{"formula": "N_O-F complex near the a-Al₂O₃/a-InGaZnO₄ interface", "case": "2.5 Å into the a-InGaZnO₄ from interface 1", "xc": "DFT (r2SCAN)", "remark": "one site in one model; includes a wider rearrangement of the stack; an unsure charge correction; not checked against measurements", "energy gain on capture of a free F atom (positive if bound) without change of the charge state -1 [eV]": 3.38, "energy required to remove the F atom to a free atom, with the Fermi level at the CBM of amorphous InGaZnO₄ [eV]": 4.15}
{"formula": "Al on Ga's site with added F near the interface of amorphous SiO₂ on amorphous InGaZnO₄ (model 2)", "case": "6.4 Å into the a-InGaZnO₄ from interface 1", "xc": "HISS", "remark": "one site in one model; includes a wider rearrangement of the stack; its depth differs with its charge; not checked against measurements", "fluorine binding energy (positive when bound, relative to the free atom) for a midgap Fermi level in amorphous InGaZnO₄ [eV]": 2.41}